[LAK on r²SCAN geometries] non-crystalline Ga-Zn oxide of metal composition Ga:Zn = 1:5, O atom (bonded to 4 Zn; 2.29 Å from the defect) at an O vacancy holding one H (charge +1; as H on metal; the missing O was bonded to 1 Ga and 3 Zn; nearest metals Ga at 1.7 Å, Zn at 2.0 Å, Zn at 2.3 Å, Zn at 2.4 Å and Zn at 3.4 Å) (remark: such values missed their lab check; a learned potential made the glass): ¹⁷O quadrupolar coupling constant C_Q = 2.37 MHz
[rev-vdW-DF2 with HSE06 band edges] cubic ordered Mg0.125Zn0.875Se (space group F-43m), P_Se defect, ordered alloy, 16e site, 3Zn+1Mg neighbours, mean bond 2.47 Å, μi set to the pure elemental phases (remark: not checked against measurements): defect formation enthalpy with the Fermi energy at midgap = 1.74 eV, thermodynamically stable charge state at EF = E_VBM + Eg/2 = -1 e
[DFT (PBEsol)] amorphous SiO2 with 4.1 OH per nm², band of the O-H stretch of hydrogen-bonded OH bonded to Si (the higher in wavenumber of 2 such; one mode per cell) at the reacting site before the step O-H* + SiMe3(OEt) → O-SiMe2(OEt)* + CH4, 1.5 nm² cell (remark: not checked against measurements; one small patch, and a learned potential made the glass; rough, from few k-points): infrared intensity per cell, sum of the two in-plane polarizations = 650 km/mol
[hybrid DFT (HSE06)] orthorhombic hafnium(IV) oxide (space group Pca21), V_O-Ti_Hf, charge -1, spin 1/2, on the O site with 4 Hf at a mean 2.18 Å, about C1 symmetry, nucleus: Hf with 6 O at 2.04 to 2.21 Å, 3.35 Å from the atom with the most spin (remark: the electron may be partly the host's own): Voronoi spin population of the atom = 0.016 electrons, integrated d spin density inside the atomic PAW sphere = 0.010 electrons
[r²SCAN+rVV10] clean Ge(111)-2x2, adatom model, reaction SiH3Cl(g) → SiH2Cl* + H* (dissociative adsorption; SiH2Cl goes to the Ge rest atom and H to the Ge adatom) at an adatom and the nearest rest atom (bare Ge and bare Ge), in-plane supercell area 1.66 nm²: d(Si-Ge) of the new bond, product = 2.38 angstrom, d(H-Ge) of the new bond, product = 1.60 angstrom
[harmonic transition-state theory on r²SCAN+rVV10//rev-vdW-DF2] the reaction SiH3CH3* → CH3* + SiH3* on Ni/Si-terminated NiSi(111) precovered with 6.9 Cl per nm², 1.16 nm² cell (remark: the same calculation in rev-vdW-DF2 missed its lab check on clean surfaces' barriers; the barrier may be too high, as the path starts above the reactants' lowest state; the saddle has no imaginary mode on a rigid slab; the layer rearranges into a higher form than its reference, and a lower one may exist): log10(kf/s⁻¹) at 200 °C = -11.6, log10(kf/s⁻¹) at 300 °C = -7.6, log10(kf/s⁻¹) at 400 °C = -4.8, log10 of the unblocked reaction probability per gas-surface encounter at 300 °C (no blocking by the layer) = -20.0
[r²SCAN+rVV10//rev-vdW-DF2] SiH3Cl* dissociation into SiH3* and Cl* on Si-terminated CoSi2(111) with 5.4 preadsorbed Co atoms per nm², slab cell with a surface area of 1.12 nm² (remark: not checked against measurements; may include the slab's own magnetism; an adsorbed state may be short-lived; it may split as it lands): energy change of the surface reaction, each species adsorbed on its own = -0.62 eV
[r²SCAN-D4/SMD//B3LYP-D4] breaking of the Si–O bond in the SiO2 model compound Si(OSiH3)(OH)F-OSiH3 by the HO2⁻ ion (its O–O bond remaining unbroken) under aqueous conditions, extra explicit waters: 3, etchant: 1 M, mechanism: associative (remark: this method missed its lab check): Gibbs free energy of association of the separated reactants into the reactant complex at 25 °C = -30.2 kJ mol⁻¹, G_rel of the 1st TS (forming Si–O bond, 25 °C, zero at separated reactants) = 7.0 kJ mol⁻¹, free energy of the adduct intermediate relative to the isolated reactants at 25 °C = -24.0 kJ mol⁻¹, relative free energy of TS2 at 25 °C (Si-O cleavage, separated reactants taken as zero) = 30.8 kJ mol⁻¹, ΔG(separated reactants → product complex) at 25 °C = -3.7 kJ mol⁻¹
[HSE06 ΔSCF on r²SCAN geometries] amorphous oxide with a metal composition of In:Ga:Zn = 1:3:2, nearest metal to an H on metal at an O vacancy holding one H (charge +1) (remark: not checked against measurements; a learned potential made the glass): 1-standard-deviation spread of the Zn 2p XPS chemical shift over the 4 sites at which that atom is zinc = 0.15 eV
[r²SCAN molecular dynamics] F-modified Mo(100) (2.5 F nm⁻² added to the bare surface), recoil ejection of MoF from the surface, MoF with its shared ligands kicked outward normal to the surface, its Mo bonded to 9 surface Mo atoms and its F atoms making 1 bonds to surface Mo, Mo 1.67 Å under the uppermost atom, 0.79 nm², 0 K, one run at 7.908 eV recoil: ΔPE at 167.4 fs = 6.31 eV, ΔPE at 216.43 fs = 6.70 eV
[ωB97M-V//r²SCAN+rVV10] Pt(MeCp)Me3 adsorbed on bare GaN(10-10), undissociated, 1.01 molecules/nm² (remark: not checked against measurements; partly dissociated, with a bond stretched by over 18%; at best metastable, as a reacted form is lower in r2SCAN+rVV10): binding energy to the surface (negative if bound) = -1.67 eV
[PBE0-D3(BJ) on r²SCAN+rVV10 geometries] amorphous-phase La2Si2O7, reaction La-O + HCl → La-Cl + H-O of one molecule with one La-O bond, for a single typical 2.46 Å bond, target La 6-fold coordinated by O, leaving O attached to 1 Si and 2 La at 120° and 132° to the bond (remark: a learned potential made the glass; the molecule falls apart with no barrier): calculated Γ–Γ gap of the periodic cell in the product configuration = 6.67 eV
[PBEsol ΔSCF on r²SCAN+rVV10 geometries] amorphous InGaZnO4 with 6.9 OH per nm², surface Zn atom (bonded to 4 O; 2.6 Å below the adsorbate-free surface's top heavy atom) beside the adsorbed product of the step O-H* + O-ZrCl3* → (O)2ZrCl2* + HCl (earlier: ZrCl4 binds at O-H and loses Cl as HCl), coverage 0.86 per nm² (remark: its lab check passed, but had no case like this; one small patch, and a learned potential made the glass; the surface is metastable, as it has a lower form; the product may have lower forms): Zn 2p3/2 relative binding energy (substrate line set to zero) = 0.19 eV
[HSE06 ΔSCF on r²SCAN+rVV10 geometries] hydroxyl-terminated hexagonal La2O3(0001) with a surface OH density of 10.0 nm⁻², C atom (in C8H20N2OTa; bonded to 2 H, N and C; one of 2 alike) of the adsorbed product of the step O-Ta(NtBu)(NEt2)2* + H2O → O-Ta(NtBu)(NEt2)(OH)* + HNEt2 (earlier: Ta(NtBu)(NEt2)3 binds at O-H and loses NEt2 as HNEt2), at a coverage of 0.83/nm² (remark: its lab check passed, but had no case like this; one of several forms of this termination; the surface is metastable, as it has a lower form; the product may have lower forms; a little less sure, as it converged slowly): C 1s core-level binding energy (CLBE, from the surface's pre-adsorption vacuum level, aligned to one measured peak) = 289.43 eV
[DFT (r2SCAN)] amorphous Ga2O3, H atom (of a hydroxyl; nearest O at 1.009 and 1.60 Å; its O has Ga at 1.86 Å (which has 4 O), Ga at 1.95 Å (5 O)) at an O vacancy holding two H (charge +2; as one H on metal and a hydroxyl; the missing O was bonded to 3 Ga; nearest metals Ga at 1.7 Å, Ga at 2.1 Å, Ga at 2.9 Å, Ga at 3.3 Å and Ga at 3.4 Å) (remark: such values missed their lab check, which had only other elements; a learned potential made the glass): ²H NMR quadrupolar coupling parameter C_Q = 0.173 MHz, quadrupole asymmetry parameter η = 0.07
[DD-r²SCAN] anatase titanium(IV) oxide (space group I41/amd), N_O defect, overall spin moment 1 μB when the defect charge is +6, 0 μB when it is +5, metastable arrangement when it is +5 (remark: it has rearranged away from the named sites; one charge is never the lowest (negative U); an unsure charge correction; such barriers missed their lab check, and real ones can be far lower): Marcus barrier height for electron trapping at the defect with charge +6 = 0.02 eV
[r²SCAN on HSE06 geometries] 4H-carborundum (space group P63mc), Cl_C-C_Si, 4H polytype, charge 0, spin 1/2, on the hexagonal site of C and the quasi-cubic site of Si, about Cs symmetry, nucleus: C with 4 Si at 1.83 to 1.89 Å, 1.83 Å from the atom with the most spin: Voronoi spin population of the atom = 0.028 electrons
[DD-PBE0 on HSE06 geometries] wurtzite aluminium nitride, Hf_Al defect, charge 0, spin 1/2, about Cs symmetry, nucleus: Al with 4 N at 1.87 to 1.89 Å, 3.26 Å from the atom with the most spin: ²⁷Al nuclear quadrupole coupling constant (NQCC) = 1.43 MHz, Voronoi spin population of the atom = 0.010 electrons
[binary-encounter-Bethe (BEB) theory on G0W0 levels//ωB97X-D3(BJ)] gaseous CoBr(CO), name: bromo(carbonyl)cobalt (remark: not checked against measurements): total ionization cross section at an incident electron energy of 70 eV = 10.6 Å², total ionization cross section at an incident electron energy of 100 eV = 10.7 Å², total ionization cross section at an incident electron energy of 200 eV = 9.16 Å², total ionization cross section at an incident electron energy of 500 eV = 5.84 Å², total ionization cross section at an incident electron energy of 1000 eV = 3.68 Å²
[r²SCAN+rVV10] adsorbate-free Ir (111) facet, Se atom (bonded to 2 H, and to Ir of the surface) of intact adsorbed H2Se, at a coverage of 0.98/nm² (remark: at best metastable, as a reacted form is lower): Se–H bond length = 1.48 angstrom, selenium–iridium bond distance to the surface = 2.45 angstrom, height above the topmost non-hydrogen atom of the adsorbate-free surface = 2.5 angstrom
[PBEsol on r²SCAN geometries] W2N (space group I41/amd), Co on W's site (remark: not checked against measurements; the host's order may not be its lowest): heat of solution of cobalt (references: bulk Co and bulk W) = 0.10 eV
[r²SCAN with a full core hole] amorphous In-Zn oxide (In:Zn = 5:1), O atom (of a hydroxyl; neighbours In at 2.24 Å (which has 6 O), In at 2.27 Å (6 O), In at 2.33 Å (6 O); H at 1.007 Å; 1.01 Å from the defect) at interstitial H (charge +1; as a hydroxyl; nearest metals Zn at 2.2 Å, In at 2.5 Å, In at 2.5 Å, Zn at 2.7 Å and In at 2.8 Å), 1 eV broadening, energy scale calibrated to ZnO's measured peak (remark: such values missed their lab check; a learned potential made the glass): photon energy at which the O K-edge absorption cross section first reaches 0.25 Mb = 533.13 eV, normalized first moment of the O K-edge XAS spectrum over 528–548 eV = 538.96 eV, position of the 1st of 3 absorption peaks at the O K edge = 535.0 eV, hν at the 2nd of 3 O K-edge absorption maxima = 537.6 eV, energy of the 3rd of 3 absorption maxima at the oxygen K edge = 539.6 eV
[hybrid DFT (HSE06)] interstitial H near the interface of SiO2 on Si0.5Ge0.5(001) strained to Si, Si0.5Ge0.5, 4.0 Å from interface 2, bonding to Si: 2 at charge +1, 1 at charge -1 (remark: one site in one model; a metastable level; this method missed its lab check): defect transition level (0/-1) above EV of Si0.5Ge0.5 = 0.11 eV, EC − Et (0/-1, Si0.5Ge0.5) = 0.63 eV, Fermi level above the amorphous SiO2 VBM at which charge states 0 and -1 have equal formation energy = 4.80 eV, (0/-1) charge transition level below the CBM of amorphous SiO2 = 2.67 eV
[DFT (r2SCAN)] amorphous oxide with a metal composition of In:Ga:Zn = 3:1:1, O atom (bonded to 2 In and 1 Ga at 1.78 to 2.18 Å), quenched structure 5, no defects (remark: such values missed their lab check; a learned potential made the glass): ¹⁷O quadrupolar coupling constant C_Q = 4.52 MHz, quadrupole asymmetry parameter η = 0.79
[DFT (r2SCAN)] P substituting for Rh at the Σ3 (111)[1-10] symmetric tilt grain boundary in CsCl-type RhAl, one solute atom per 0.61 nm² (remark: not checked against measurements; the fracture surfaces are metastable): Rice-Wang ΔW_sep per solute, most favorable free-surface site on either side of the fracture (< 0 embrittling) = -1.87 eV, change in ideal work of separation per area, solute in its most stable free-surface site on either side = -0.49 J m-2
[DFT (PBEsol)] interstitial N at the coincidence interface of tetragonal MoSi2(110) with O-terminated α-quartz SiO2(0001), areal solute density 1/1.59 nm⁻², commensurate 9:7 surface cells, θ = 19°, ε(SiO2) = 4.4%, 4% (remark: not checked against measurements; an idealized interface, with no sites tried inside the SiO2; the partner has distorted): segregation energy at the most stable site, relative to an interstitial site in bulk MoSi2 (negative = favourable) = -3.73 eV
[r²SCAN+rVV10] Si(100)-(2×1) surface made up of H–Si–Si–NH2 dimers with all NH2 groups on one side of the row, band of the rock of CH3 bonded to C (mixed with the rock of CH2 bonded to C and N; the lower in wavenumber of 2 such; 2 modes per cell) at the reacting site after the step N-H* + Hf(NEtMe)4 → N-Hf(NEtMe)3* + HNEtMe, 1.2 nm² per periodic cell (remark: the product may have lower forms): proportion of the band due to the named motion = 47 %
[LAK on r²SCAN geometries] As-doped ZnSe (F-43m, 6.9×10²⁰ cm⁻³, 3.12% of Se sites substituted), periodic charge-neutral doping, pristine r2SCAN lattice constants, SOC not included (remark: not checked against measurements): band-unfolding weight on the Fermi surface = 61 %, As character of the band at the Fermi surface = 17 %, site-projected band weight at the Fermi surface (replaced atom, before doping) = 2.4 %
[hybrid DFT (HSE06)] interstitial H near the pseudomorphic Al0.25Ga0.75As/GaAs(001) interface, 5.6 Å into the Al0.25Ga0.75As from interface 1, bonded to 1 As + 1 Ga at charge +1, bonded to 1 Al at charge -1 (remark: one site in one model; a metastable level; its depth differs with its charge; this method missed its lab check; includes rebonding): ΔQ between the relaxed geometries of charge states 0 and -1 = 8.7 amu^½ Å
[binary-encounter-Bethe (BEB) theory on G0W0 levels//ωB97X-D3(BJ)] gaseous Al(OEt)3, name: triethoxoaluminium (remark: this method missed its lab check): peak electron-impact TICS = 25.5 Å²
[PBEsol ΔSCF on r²SCAN+rVV10 geometries] adsorbate-free cubic-phase TaN(100) with structural distortion, surface Ta atom (bonded to 5 N, and to C of the adsorbate; 0.5 Å below the adsorbate-free surface's top heavy atom; one of 2 alike) beside intact adsorbed Ru(EtCp)2, at a coverage of 0.65/nm² (remark: its lab check passed, but had no case like this; the thin slab distorts; the surface is metastable, as it has a lower form; a lower magnetic state wasn't used; partly dissociated, with a bond stretched by over 18%; the slab is probably too thin, so it may be 0.4 eV off; its calibration, in a metal, may not carry over; a bond of the surface opens): EB(Ta 4f7/2) (EF = 0, calibrated to one experimental line) = 23.71 eV
[LAK ΔSCF on r²SCAN geometries] non-crystalline In-Ga oxide of metal composition In:Ga = 2:1, In atom (with a share of the trapped electrons; neighbours O at 2.18, 2.20, 2.23 and 2.27 Å; nearest metal Ga at 2.64 Å; 2.55 Å from the defect) at interstitial H (charge -1; as a hydroxyl; nearest metals In at 2.6 Å, In at 2.8 Å, In at 2.8 Å, In at 2.8 Å and Ga at 2.8 Å) (remark: not checked against measurements; a learned potential made the glass; metals trap two of the electrons, and in HSE06 such forms are almost never as stable as charge +1; includes a lasting rearrangement of the glass; without the cell's charged background, about 0.2 eV higher per unit of positive charge): XPS chemical shift ΔEb of the In 3d level relative to its mean in the defect-free film = 0.11 eV